Sc5Se4S (#87), neutral missing Sc atom (next to 2 S and 4 Se), 30-atom cell, chemical potentials of the pure elements
functional: DFT-HSE06
remark: doubtful: it includes the strain energy of another functional's geometry
formation enthalpy: 0.7 eV

SnSSe, neutral S antisite on the Se site in a sheet, 24-site supercell
functional: MS0
calculated largest energy gap near the Fermi level: 1.574 eV
calculated occupied-unoccupied gap: 1.574 eV

La2Pd3InSn4 (P-4m2)
functional: DFT-PBEsol
DOS near EF (about ±0.4 eV): 0.397 states/eV per atom

Ag4Al3, (100)-oriented film, thickness ≈ 11 Å, indexed as {211} in the underlying cubic cell, Hg substituted for the outermost Ag
functional: DFT-PBEsol
vacuum work function: 4.6 eV

AuSbO2 (#166)
functional: DFT-r2SCAN
cell volume per atom: 17 Å3/atom

Sc3GaAlN5 (R3m), P substituting for N (site 4 of 5), 1 in 20
functional: GW (G₀W₀@r2SCAN)
calculated largest energy gap near the Fermi level: 1.413 eV
calculated occupied-unoccupied gap: 1.413 eV

ZrW4O12 (I4/mmm)
functional: DFT-HSE06
DOS near EF (about ±0.4 eV): 0.173 states/eV per atom

ZrCuGe (Pnma), (001) surface, 3.7 Å film
functional: DFT-r2SCAN
⟨dNN⟩: 2.504 Å
film thickness t from the outermost nuclear positions: 2.274 Å
minimum interatomic distance: 2.390 Å

WAl12 (#204), Si-on-W substitution, 1 out of 4
functional: DFT-HSE06
energy of substitution: 2.6 eV

MnNi5 (#189)
functional: optB88-vdW
remark: doubtful: it includes the strain energy of another functional's geometry
formation energy per atom: 0.0 eV atom⁻¹

Ca4Pb6As6O24BrCl (#147)
functional: DFT-r2SCAN
conduction-band effective mass: 1.00 m0

Sc3PTe (#11)
functional: TM
DOS near EF (about ±0.2 eV): 0.839 states/eV per atom